Computed values

Compound & Case & Functional & Remark & Bader charge q of the zirconium atom [e] & Total net charge on the ligands (Bader) [e] & Distance the Zr atom is displaced outwards [Å] & Smallest bond length linking the zirconium atom to the surface [Å] & no. of Zr-surface bonds left \\
\hline
amorphous ZrF$_{4}$ & top Zr atom (originally bonded to 6 F) carrying 2 H (the surface has 2 F fewer), simulation cell with a 1.39 nm² cross-section parallel to the surface & r2SCAN+rVV10 & one site of one small amorphous model & 2.73 & -1.04 & -0.45 & 2.02 & 4 \\